Simulation summary

[PBE] trigonal Ni₄O₃F₂ [P3̄m1, #164]: formation enthalpy = -0.96 eV atom⁻¹
[r2SCAN+D4] AsCl5 [Pmmn]: formation enthalpy = -0.63 eV atom⁻¹